compound & case & functional & remark & isotropic ¹¹⁵In hyperfine coupling [MHz] & principal ¹¹⁵In hyperfine value (smallest in size) [MHz] & principal ¹¹⁵In hyperfine value (middle in size) [MHz] & principal ¹¹⁵In hyperfine value (largest in size) [MHz] \\
\hline
amorphous In-Ga-Zn oxide (In:Ga:Zn = 2:3:1) & In atom (neighbours O at 2.05, 2.09, 2.11, 2.15 and 2.24 Å; nearest metal Ga at 2.95 Å; 2.57 Å from the defect) at an O vacancy with one H 3.0 Å away (charge 0; as H on metal; the missing O was bonded to 2 In, 1 Ga and 1 Zn; the metals nearest to the vacant site are In at 1.9 Å, In at 2.0 Å, In at 2.6 Å, In at 2.9 Å and In at 3.4 Å) & HSE06 on r²SCAN geometries & not checked against measurements; a learned potential made the glass; the structure isn't a minimum in HSE06; this method's Ga and In couplings were 30 to 70% too small in two measured radicals; the isotropic part lacks core polarization; this form is never the stable one in HSE06 & 40.9 & 37.5 & 39.7 & 45.3 \\
amorphous ternary oxide containing indium and zinc in a mole ratio of 2 to 1 & In atom (neighbours O at 2.06, 2.06, 2.19 and 2.20 Å; nearest metal Zn at 2.73 Å; 1.78 Å from the defect) with the most spin in its sphere at an O vacancy with one H 2.6 Å away (charge 0; as H on metal; the missing O was bonded to 3 In and 1 Zn; the metals nearest to the vacant site are In at 1.8 Å, Zn at 1.9 Å, In at 2.2 Å, In at 2.7 Å and In at 3.4 Å) & HSE06 on r²SCAN geometries & not checked against measurements; a learned potential made the glass; the structure isn't a minimum in HSE06; it may ionize in a larger cell; this method's Ga and In couplings were 30 to 70% too small in two measured radicals; the isotropic part lacks core polarization; this form is never the stable one in HSE06 & 2009 & 1906 & 1910 & 2210 \\
a-InGaZnO (In:Ga:Zn = 5:1:6) & In atom (neighbours O at 2.09, 2.18, 2.19 and 2.27 Å; nearest metal Zn at 3.03 Å; 1.96 Å from the defect) with the most spin in its sphere at an O vacancy with one H 3.5 Å away (charge 0; as H on metal; the missing O was bonded to 3 In; the metals nearest to the vacant site are In at 2.0 Å, In at 2.3 Å, In at 2.5 Å, In at 2.8 Å and Zn at 3.4 Å) & LAK on r²SCAN geometries & not checked against measurements; a learned potential made the glass; it may ionize in a larger cell; the isotropic part lacks core polarization; this form is never the stable one in HSE06 & 2856 & 2772 & 2779 & 3016 \\
amorphous InGaZnO$_4$ with a low mass density of 5.53 g cm⁻³ & In atom (neighbours O at 2.09, 2.15, 2.18, 2.20, 2.25 and 2.26 Å; nearest metal Ga at 2.79 Å; 4.91 Å from the defect) at an O vacancy with one H 2.4 Å away (charge 0; as H on metal; the missing O was bonded to 2 In and 1 Zn; the metals nearest to the vacant site are In at 1.9 Å, In at 2.3 Å, Zn at 2.4 Å, In at 3.2 Å and Zn at 3.3 Å) & LAK on r²SCAN geometries & not checked against measurements; a learned potential made the glass; the isotropic part lacks core polarization; this form is never the stable one in HSE06 & 64.3 & 63.1 & 63.8 & 66.0 \\